transition-state theory on HSE06-D3(BJ)//r2SCAN+rVV10 predicts that the reaction O-H* + Hf(NMe2)4 → O-Hf(NMe2)3* + HNMe2 (Hf(NMe2)4 = tetrakis(dimethylamido)hafnium) at a full inhibitor layer of butyltrihydroxysilane (bound by Si(nBu)(OH)3 + OH* → SiC4H11O3* + H2O; 4.2 per nm²), less one molecule per cell, on amorphous HfO2 surface bearing 6.7 OH groups per nm² (1.19 nm² periodic slab, gas held at 10 Pa) (remark: not checked against measurements; one patch of a glass that a learned potential made; the inhibitors move aside, over an unknown barrier; the reference layer relaxed to a lower form; with estimated vibrations) has a log10 k_fwd (k_fwd in s⁻¹, adsorbed reactant) at 250 °C of -21.0.
transition-state theory on r2SCAN+rVV10 gives the reaction MoO2Cl2 → MoO2Cl2* (between the inhibitors) at a full inhibitor layer of butanoic acid (bound by nPrCOOH → C4H7O2* + ½ H2; 5.6 per nm²), less one molecule per cell, on bare TiN(100) (1.78 nm² cell, gas at 10 Pa) (remark: not checked against measurements; from a constrained structure, not a true saddle; the top may be a constrained point on the way into the layer; with estimated vibrations) a log10(k_−1/s⁻¹) for the reverse step at 400 °C of 0.5.
HSE06-D3(BJ)//r2SCAN+rVV10 predicts that the reaction [C7H5O2]* + Ru(EtCp)2 → EtCp* + [C7H5O2]Ru(EtCp) (Ru(EtCp)2 = bis(ethylcyclopentadienyl)ruthenium) at a full inhibitor layer of benzoic acid (bound by PhCOOH + OH* → C7H5O2* + H2O; 3.4 per nm²), less one molecule per cell, on amorphous SiO2 with 4.1 OH per nm² (1.45 nm² cell) (remark: not checked against measurements; one patch of a glass that a learned potential made; the slab has a lower form) has a reaction energy including product desorption, relative to the separated reactants of 3.08 eV.
r2SCAN+rVV10 predicts that the reaction WCl5 → WCl4* + Cl* at a full inhibitor layer of butanethiol (bound by BuSH → C4H9S* + ½ H2; 6.1 per nm²) on bare W(110) (1.48 nm² cell) (remark: the inhibitors move aside, over an unknown barrier) has a shorter reacting W-Cl distance at the transition state of 3.11 angstrom, a transition-state W-Cl distance of the reacting pairs, longer of the two of 3.65 angstrom and a distance between the two reacting tungsten atoms at the transition state of 2.77 angstrom.
transition-state theory on optB88-vdW//r2SCAN+rVV10 gives the reaction [C4H9S]* + Ru(EtCp)(dmpd) → dmpd* + [C4H9S]Ru(EtCp) (Ru(EtCp)(dmpd) = (2,4-dimethylpentadienyl)(ethylcyclopentadienyl)ruthenium) at a full inhibitor layer of butanethiol (bound by BuSH → C4H9S* + ½ H2; 6.1 per nm²) on Cu(111) (clean surface) (1.48 nm² periodic slab, gas held at 10 Pa) (remark: not checked against measurements; a surface atom is drawn up, over an unknown barrier; an inhibitor lifts off the surface, over an unknown barrier; from a constrained structure, not a true saddle; its electronic state is in doubt; with estimated vibrations) a log10 k_fwd (k_fwd in s⁻¹, adsorbed reactant) at 250 °C of -25.4.
r2SCAN+rVV10 gives the reaction [C4H10Si]* + Ru(tmm)(CO)3 → [C4H10Si]Ru(tmm)(CO)2* + CO (Ru(tmm)(CO)3 = tricarbonyl(trimethylenemethane)ruthenium) at a full inhibitor layer of butylsilane (bound by SiH3(nBu) → SiC4H10* + H2; 6.3 per nm²) on Ru(0001) (clean surface) (surface cell area 1.57 nm²) (remark: not checked against measurements; from a constrained structure, not a true saddle; the reference layer relaxed to a lower form) a ΔE_TS (vs. separated reactants) of 9.20 eV and an activation barrier relative to the adsorbed state of 9.58 eV.